RuZnB4 [Pmm2], (110) surface, 4.9 Å film
functional: DFT (PBE)
mean distance to the nearest neighbour: 1.834 Å
distance between the film's outermost nuclei: 3.122 Å
shortest distance between two atoms: 1.641 Å

Ta₂Se [P4/nmm]
functional: DFT (PBE)
density of states within about 0.2 eV of the Fermi level: 0.641 states/eV per atom

InAl3P4 [I-42m], neutral Al vacancy (site 2 of 2), 32-atom cell
functional: DFT (PBEsol)
mean outward shift of the defect site's first shell of neighbours: -0.192 Å
largest shift of a host atom: 0.194 Å

AgBiO₂ [R3̄m]
functional: SevenNet-0 (machine-learned potential)
volume: 19.0 Å³/atom

InGaP₂ [P3m1], V(P)⁰ (site 1 of 6), 36 atoms per supercell, pure elements as reference
functional: PBE+D4
remark: doubtful: it includes the strain energy of another functional's geometry
formation energy: 2.40 eV

HfZr₂TiO₈ [I4̄]
functional: DFT (LDA)
volume: 10.6 Å³/atom

BaTiNi₂Sb₂ [R3m], (112̄0) surface, film thickness 6.4 Å
functional: DFT (PBEsol)
mean distance to the nearest neighbour: 2.515 Å
distance between the film's outermost nuclei: 4.974 Å
shortest distance between two atoms: 2.224 Å

PbBr₂ [P6₃mc], nanosheet, 2 ML
functional: DFT (LDA)
electron affinity: 4.49 eV

TiGe₂O₆ [C2]
functional: SCAN
remark: doubtful: it includes the strain energy of another functional's geometry
formation energy: -2.24 eV/atom

SiGe [Iba2]
functional: DFT (LDA)
density of states within about 0.4 eV of the Fermi level: 0.162 states/eV per atom

Mg₃ZnCdO₅ [P2/m]
functional: DFT (PBE)
density: 5.210 g/cm³
mean distance to the nearest neighbour: 2.146 Å
lattice constant a: 5.369 Å
lattice constant b: 3.090 Å
lattice constant c: 12.83 Å
β of the conventional cell: 98.10 °

3R-WS₂ [R3m], Mo(W), 1 out of 16
functional: DFT (PBE)
calculated widest gap near the Fermi level: 0.898 eV
calculated gap between filled and empty levels: 0.898 eV
experimental value: undoped WS2 (3R, R3m): optical gap 2.07 eV

HfZrTiN₃ [P3m1], F(N) (next to 3 Hf and 3 Zr), 1 out of 12
functional: SevenNet-0 (machine-learned potential)
substitution energy: 0.35 eV

TaW₅Mo₂ [Pm]
functional: DFT (r2SCAN)
density of states within about 0.4 eV of the Fermi level: 0.417 states/eV per atom

orthorhombic MgGeN₂, C(N) (site 2 of 2), doped with 12.5% carbon
functional: DFT (LDA)
net spin moment of the cell: 1 μB
largest spin moment on one atom: 0.336 μB

Ti₃Zn₃N [Fd3̄m], V(Ti)⁰, calculated in a cell of 28 atoms
functional: AM05
density of states within about 0.4 eV of the Fermi level: 0.672 states/eV per atom